First-principles data

| Crystal | Case | Functional | Remark | dNN(Fe–O) at q = +5 [Å] | dNN(Fe–O) at q = +3 [Å] | dNN(Fe–O) at q = +2 [Å] | dNN(Fe–O) at q = +1 [Å] |
|---|---|---|---|---|---|---|---|
| LiNbO3-type TaLiO₃ | Fe interstitial defect (Feᵢ) | r2SCAN | the guest may have taken a host atom's site | 1.83 | 1.95 | 2.04 | 2.03 |